compound  symmetry  method  result  experiment
MgHfCuIn  P4mm  DFT (r2SCAN)  optical dielectric constant (real part, 633 nm) 4.4; imaginary part of the dielectric constant at a wavelength of 633 nm 21  -
Ba2Au7Ga  P-4m2  DFT (r2SCAN)  optical dielectric constant (real part, 633 nm) -5.6; imaginary part of the dielectric constant at a wavelength of 633 nm 17  -
MnFeCl6  C2/m  r2SCAN+U+rVV10  enthalpy of formation -1.10 eV/atom  -
CaF2-type CoSi2  -  DFT (r2SCAN)  unscreened free-carrier plasma energy ħω_p 6.55 eV; lowest plasmon excitation energy 21.20 eV; fraction of incident sunlight absorbed by an opaque specimen 42 %; luminous transmittance T_lum for a 10 nm thin film 60 %; average interband dielectric loss factor ε″ over the 800–2500 nm band 14  plasma energy 5.8 eV (optical)
C5H12BaCl2O11P2  C2/m  r2SCAN+rVV10 shifted to the HSE06 gap  refractive index n at 3° from [100] (λ = 589 nm) 1.60; index of refraction along b at a wavelength of 589 nm 1.62; refractive index at 589 nm nearly normal to the ab plane 1.64  -
Zr5SnSi2  I4/mcm  DFT (r2SCAN)  enthalpy of formation -0.80 eV/atom  -
Mg2Fe3Sb  R-3m  DFT (r2SCAN)  average volume per atom 16.3 Å³/atom  -
AmB4O8  C2/c  DFT (r2SCAN)  hull distance 16 meV per atom; E_coh 6.48 eV/atom; density ρ 6.19 g/cm³; energy of formation including the spin-orbit interaction -2.674 eV/atom  -
MnPd9Sb2  P4/mmm  DFT (r2SCAN)  mean net atomic charge of Mn from Bader analysis 0.95 e; mean net atomic charge of Pd from Bader analysis -0.26 e; mean net atomic charge of Sb from Bader analysis 0.68 e  -
IrPt3  R-3m  DFT (r2SCAN)  shear modulus 89.2 GPa; modulus of elasticity 243 GPa; transverse contraction ratio 0.36; density ρ 21.5 g/cm³; modulus of hydrostatic compression 296 GPa; universal anisotropy index A^U 0.37  -
CoMnSc2O6  P21/c  r2SCAN+U  K/G 2.24; v_l 7.79 km/s; transverse sound velocity 4.12 km/s; mean acoustic wave velocity 4.61 km/s; characteristic Debye temperature Θ 636 K; minimum lattice contribution to the thermal conductivity 1.9 W m-1 K-1  -
La8Y2Mg  C2/m  DFT (r2SCAN)  interband part of Im ε(ω) at a photon energy of 0.5 eV 105; interband part of Im ε(ω) at a photon energy of 0.75 eV 68; interband part of Im ε(ω) at a photon energy of 1 eV 48; interband part of Im ε(ω) at a photon energy of 1.25 eV 37; interband part of Im ε(ω) at a photon energy of 1.5 eV 29; interband part of Im ε(ω) at a photon energy of 2 eV 20  -
double perovskite Ca2GaNbO6  -  r2SCAN shifted to the HSE06 gap  principal refractive index at 589 nm (axis inclined 5° to c) 2.09; index of refraction along b at a wavelength of 589 nm 2.10; n (λ = 589 nm, E nearly ⊥ bc) 2.11  -
YbP5O14  C2/c  r2SCAN shifted to the HSE06 gap  long-wavelength index of refraction 1.54; ε_∞ 2.36; refractive index at a wavelength of 589 nm 1.54; birefringence in the long-wavelength limit 0.026; double refraction for 589 nm light 0.027; Abbe value 110  -
C16H16N2O4  P-1  r2SCAN+rVV10  11 component of the elastic stiffness tensor in Voigt notation 17.1 GPa; 12 component of the elastic stiffness tensor in Voigt notation 14.4 GPa; 13 component of the elastic stiffness tensor in Voigt notation 10.4 GPa; 22 component of the elastic stiffness tensor in Voigt notation 24.3 GPa; 23 component of the elastic stiffness tensor in Voigt notation 8.6 GPa; 33 component of the elastic stiffness tensor in Voigt notation 45.3 GPa  -
TiVRu2  P4/mmm  DFT (r2SCAN)  nearest-neighbour Ti–Ru distance 2.62 Å; nearest-neighbour V–Ru distance 2.62 Å  -